Simulation summary

[DFT (r2SCAN)] diamond-cubic Ge (space group Fd-3m), As on Ge's site next to N on Ge's site, at the measured lattice, charge 0: Bader charge of Ge (mean over 3 atoms 2.6 Å from the defect's centre) = 0.51 e, Bader charge of Ge (mean over 3 atoms 3.4 Å from the defect's centre) = 0.10 e, Bader charge of Ge (mean over 5 atoms 3.9 Å from the defect's centre) = -0.01 e, Bader charge of Ge (mean over 3 atoms 4.7 Å from the defect's centre) = -0.01 e